{"compound": "a bilayer of GaSe-type GaInSe2 (Se-Ga-In-Se from the bottom) on GaSe-type GaInSe2 (Se-In-Ga-Se from the bottom) in AbbA BaaB stacking", "system": "sites lettered from the bottom, anions in capitals", "method": "rev-vdW-DF2", "remark": "not checked against measurements; sensitive to the choice of valence shells", "interlayer spacing between the facing atomic planes [Å]": 3.196}
{"compound": "wz-ZnO with Ga and compensating vacancies on 12.5% and 6.25% of the cation lattice sites, respectively", "system": "zero external stress, random alloy modelled by one Zn₃₉Ga₆O₄₈ SQS, no domain walls", "method": "r²SCAN", "remark": "the same calculation in r2SCAN+rVV10 missed its lab check", "piezoelectric constant d33 [pm/V]": 13.0, "piezoelectric constant d31 [pm/V]": -5.7, "piezoelectric constant d15 [pm/V]": -11.7, "piezoelectric constant d33,f of a clamped film (along c) [pm/V]": 7.25}
{"compound": "bare tetragonal SrTiO3(001), TiO2-ended", "system": "ordered monolayer of the thiol C12H26S (R-SH → RS* + H*, R = dodecyl, H* on a surface anion), 3.3 molecules per nm², 1 per cell", "method": "BEEF-vdW on rev-vdW-DF2 geometries", "remark": "this kind of calculation missed its lab check; such changes were mostly too negative", "change in work function on coating (the step in the vacuum level, with no band bending) [eV]": 0.26}
{"compound": "restructured bare (001) surface of monoclinic ZrO₂ following uptake of 8.4 HCl per nm²", "system": "cell area 1.07 nm²", "method": "RPBE//r2SCAN+rVV10", "remark": "a rebuilt layer, which a real surface needn't reach", "shift of the vacuum level from the unmodified surface (against the potential deep in the slab) [eV]": 1.02}
{"compound": "amorphous InGaZnO_x (In/Ga/Zn molar ratio 1/1/2)", "system": "In atom (bonded to 5 O; to 6 O without the defect; 3.17 Å from the defect) at interstitial H (charge -1; as H on metal; nearest metals Ga at 1.7 Å, Zn at 2.2 Å, In at 2.2 Å, Zn at 2.8 Å and In at 3.1 Å)", "method": "LAK on r2SCAN geometries", "remark": "such values missed their lab check, which had only other elements; a learned potential made the glass; usually not the lowest form at this charge", "quadrupole coupling C_Q of ¹¹⁵In [MHz]": -309}
{"compound": "cubic Y₂O₃", "system": "Y-site Co (Co_Y), yttrium site having 6 oxygen neighbours, mean distance 2.28 Å, excess of spin-up over spin-down worth 6 μB at charge +2 and 5 μB at charge +1, charge +1 relaxed to a metastable form", "method": "r²SCAN", "remark": "the same atoms are lower as another defect; the spin is unsure; one charge would lose its carrier to a band; the host also self-traps holes; from an extrapolated curve; such barriers missed their lab check, and real ones can be far lower", "classical capture barrier from the configuration-coordinate curves (hole capture at charge +1) [eV]": 0.20, "Marcus capture barrier (hole capture at charge +1) [eV]": 0.22}
{"compound": "gaseous CuCl(SMe2)", "system": "name: chloro(dimethyl sulfide)copper", "method": "binary-encounter-Bethe (BEB) theory on G0W0 levels//ωB97X-D3(BJ)", "remark": "not checked against measurements", "peak total electron-impact ionization cross section [Å²]": 16.2, "electron energy at the peak of the ionization cross section [eV]": 86}
{"compound": "pristine Al(111) slab", "system": "band of the rock of CH3 bonded to N (the 2nd highest in wavenumber of 3 such; one mode per cell) at the reacting site before the step SiMe3* → SiMe2* + Me* (earlier: SiMe3(NMe2) dissociates at its bond to NMe2), simulation cell of 1.1 nm²", "method": "GGA-PBEsol", "remark": "such values missed their lab check in r2SCAN+rVV10", "harmonic wavenumber [cm-1]": 1105}
{"compound": "SiMe3Cl adsorbed on α-quartz SiO2(10-10) with 7.6 vicinal silanols per nm²", "system": "molecular adsorption, coverage 0.76 nm⁻²", "method": "r2SCAN+rVV10", "shortest hydrogen bond (O-H···Cl, from the surface's H to the acceptor) [Å]": 2.21, "largest change in Si-Cl bond length on adsorption [Å]": 0.031}
{"compound": "Be-doped tetragonal (P42/nmc) HfO₂ with Be on 3.12% of cation sites and compensating vacancies on 1.56% of O sites", "system": "+2% biaxial strain relative to the polar phase's (111) plane, lowest-energy orientation for this phase, one Hf₃₁BeO₆₃ SQS cell", "method": "GGA-PBEsol", "remark": "the same calculation in r2SCAN+rVV10 missed its lab check; the tetragonal cell is distorted, and is tetragonal only on average", "energy relative to the polar Pca21 film [meV per formula unit]": 3.8}
{"compound": "gas-phase ion-pair formation e⁻ + SbMe2(NEt2) → SbMe(NEt2)⁺ + CH3⁻ + e⁻", "method": "B2GP-PLYP-D3(BJ)//ωB97X-D3(BJ)", "remark": "not checked against measurements", "thermochemical threshold energy at 0 K [eV]": 8.55}
{"compound": "fluorinated monoclinic HfO2(-111), with 18.3 F per nm²", "system": "one impact of a neutral 25 eV Xe atom, incident along the normal, on a line that passes 1.14 Å from F 1.0 Å above the top and 1.30 Å from Hf 0.5 Å below the top, slab at 0 K, depths below the host's highest atom, negative above it", "method": "r2SCAN molecular dynamics", "remark": "one trajectory, not a mean", "depth of the projectile (at 1.3 fs) [Å]": -4.40, "depth of the projectile (at 11.6 fs) [Å]": -3.78, "depth of the projectile (at 22.3 fs) [Å]": -3.13, "depth of the projectile (at 33.1 fs) [Å]": -2.50, "depth of the projectile (at 47.1 fs) [Å]": -1.79, "depth of the projectile (at 63.2 fs) [Å]": -1.13}